{"compound": "potassium trimolybdate", "space_group": "C2/c", "method": "G₀W₀@r2SCAN, before the exciton", "calculated QP gap E_g (G₀W₀, no e–h interaction) [eV]": 5.76}
{"compound": "Bi3Ga2Te3Br9", "space_group": "C2/m", "system": "spin-restricted", "method": "r2SCAN+D4", "formation energy [eV/atom]": -0.68}
{"compound": "BeCoCl4", "space_group": "I-4", "method": "r2SCAN+U", "formation energy [eV/atom]": -1.33}
{"compound": "SrPdSb", "space_group": "Pnma", "method": "DFT (r2SCAN)", "crystal density [g/cc]": 7.02, "decomposition energy (negative if stable) [meV/atom]": 27, "crystal binding energy relative to isolated atoms [eV/atom]": 3.80, "total DOS at the Fermi energy [per eV per atom]": 0.53}
{"compound": "KCuHfS3", "space_group": "Cmcm", "method": "DFT (r2SCAN)", "energy to release solid elemental sulfur [eV per S atom]": 1.76, "first-stage gravimetric sulfur release capacity [%]": 4.2}
{"compound": "VFe2Co", "space_group": "Fm-3m", "method": "DFT (PBE)", "total magnetic moment per atom [Bohr magnetons per atom]": 1.20}
{"compound": "PtSiS", "space_group": "Pca2_1", "method": "DD-r2SCANH with spin-orbit coupling", "E_g^dir − E_g (DD-r2SCANH) [eV]": 0.41}
{"compound": "MgCrVO4", "space_group": "Imma", "method": "r2SCAN+U", "maximum local magnetic moment [Bohr magnetons]": 2.44, "μ_0M_s [T]": 0.16, "energy of the lowest non-ferromagnetic order relative to the ferromagnetic state [meV per magnetic atom]": -33}
{"compound": "Ba2CrRuO6", "space_group": "P63mc", "method": "r2SCAN+U", "total magnetic moment per atom [Bohr magnetons per atom]": 0.00}
{"compound": "Cs2RbBiF6", "space_group": "Fm-3m", "method": "DFT (r2SCAN)", "average sound velocity v_m [km s⁻¹]": 0.89, "highest acoustic velocity v_max over all propagation directions [km s⁻¹]": 3.76, "minimum sound velocity over all directions [km s⁻¹]": 0.44, "polycrystalline acoustic impedance [MRayl]": 13.4, "Cahill–Watson–Pohl κ_L,min at T = 300 K [W/m-K]": 0.34}
{"compound": "Mg2NiIrO6", "space_group": "R3", "method": "DFT (r2SCAN)", "maximum local magnetic moment [Bohr magnetons]": 1.30, "μ_0M_s [T]": 0.12}
{"compound": "Mn2Fe2AuZn", "space_group": "P4/nmm", "method": "DFT (r2SCAN)", "average volume per atom [Å3/atom]": 13.9}
{"compound": "TiNi5", "space_group": "P6/mmm", "method": "DFT (PBE)", "average volume per atom [Å3/atom]": 12.3}
{"compound": "GdCu4In", "space_group": "F-43m", "method": "r2SCAN+rVV10", "formation energy [eV/atom]": -0.28}
{"compound": "BaSrI4", "space_group": "I41/amd", "method": "r2SCAN+rVV10", "average volume per atom [Å3/atom]": 44.5}
{"compound": "distrontium germanide", "space_group": "Fm-3m", "method": "DFT (PBE)", "crystal density [g/cc]": 3.63, "crystal binding energy relative to isolated atoms [eV/atom]": 2.83}